First-principles data

Calculations on LiV2O4 [C2/m] with r2SCAN+U yield a density of 3.90 g/cm³ and an energy above competing phases of 87 meV/atom.

With PBE, we obtain for Bi2Si3O9 [R3, #146] a density of 4.19 g/cm³, an energy above competing phases of 83 meV/atom and a cohesive energy of 5.52 eV/atom.

Calculations on ZnBe3Se4 [I-42m, #121] with r2SCAN+rVV10 yield a density of 4.63 g/cm³, an energy above competing phases of 14 meV/atom and a cohesive energy of 3.92 eV/atom.

Calculations on barium metaborate (BaB2O4) [Pbcn, #60] with r2SCAN+rVV10 yield a density of 3.83 g/cm³ and a cohesive energy of 6.66 eV/atom. Experiment gives BaB2O4 (β, R3c) a density of 3.85 g/cm³ (298 K).

Calculations on RbCrCl3 [C2/c, #15] with r²SCAN yield a density of 3.01 g/cm³, an energy above competing phases of 6 meV/atom and a cohesive energy of 3.41 eV/atom.

Calculations on Fe3Cr3O8 [R-3m, #166] with r²SCAN yield a density of 5.14 g/cm³, an energy above competing phases of 15 meV/atom, a cohesive energy of 5.38 eV/atom and a states at Fermi level of 0.64 per eV per atom.

Calculations on Li8GeO6 [P63cm, #185] with r²SCAN yield a density of 2.69 g/cm³, an energy above competing phases of 4 meV/atom and a cohesive energy of 4.31 eV/atom.

With r²SCAN, we obtain for SrPd2AuSi2 [Cmmm] a density of 8.37 g/cm³, an energy above competing phases of 127 meV/atom and a states at Fermi level of 0.49 per eV per atom.

With r2SCAN+rVV10, we obtain for potassium diiodoargentate(I) (KAgI2) [I-42d, #122] a density of 4.49 g/cm³ and a cohesive energy of 2.68 eV/atom.

Calculations on NaBaBi [P-62m, #189] with r²SCAN yield a density of 5.49 g/cm³, an energy above competing phases of -92 meV/atom and a cohesive energy of 2.77 eV/atom.

With r²SCAN, we obtain for ThPtAsN [P4/nmm, #129] (spin-restricted) a density of 11.57 g/cm³, a cohesive energy of 5.96 eV/atom and a states at Fermi level of 0.284 per eV per atom.

With r²SCAN, we obtain for NaCrMo3N5 [R3m] a density of 7.10 g/cm³, an energy above competing phases of -3 meV/atom, a cohesive energy of 5.17 eV/atom and a states at Fermi level of 0.28 per eV per atom.

Calculations on Sr3IrN [Pnma, #62] with r²SCAN yield a density of 6.22 g/cm³, a cohesive energy of 3.81 eV/atom and a states at Fermi level of 0.035 per eV per atom.

With r²SCAN, we obtain for KBaTl4 [P-6m2, #187] a density of 8.07 g/cm³, a cohesive energy of 2.19 eV/atom and a states at Fermi level of 0.61 per eV per atom.

Calculations on LiMnTe2 [P3121, #152] with r²SCAN yield a density of 5.53 g/cm³, an energy above competing phases of 72 meV/atom, a cohesive energy of 3.01 eV/atom and a states at Fermi level of 0.33 per eV per atom.

With PBE, we obtain for TmMg3 [P63/mmc, #194] a density of 4.08 g/cm³, an energy above competing phases of 2 meV/atom and a states at Fermi level of 0.83 per eV per atom.